We ran HISS on Mn2Au4Pd3 (C2/m, #12) (remark: not the ground state) and found that its electronic DOS in a window of about ±0.2 eV centered on the Fermi energy is 0.263 states/eV per atom, its spin polarization near the Fermi level is -6.48 % and its max. atomic spin moment ms is 4.601 μB.
When CoRuNi4Zn2C2 (I4/mmm, #139) is calculated with DFT (PBEsol), the electronic DOS in a window of about ±0.2 eV centered on the Fermi energy is 0.537 states/eV per atom, the shear modulus (VRH average) is 100.6 GPa, the VRH-averaged elastic modulus E is 264.0 GPa, the elastic tensor component C11 is 332.1 GPa, the elastic tensor component C12 is 216.4 GPa and the elastic tensor component C13 is 128.1 GPa.